First-principles data

At the r2SCAN+U level, BaCeO2I (Cmcm, #63) shows a me* (DOS) of 1.5 m0, an effective density of states in the conduction band at 300 K of 4.7e+19 cm⁻³, an energy offset of the next same-spin conduction band of 0.04 eV, a hole DOS mass mdh of 35 m0, a VB effective density of states at 300 K of 5.1e+21 cm⁻³ and a splitting between the top valence band and the next same-spin band of 2.75 eV.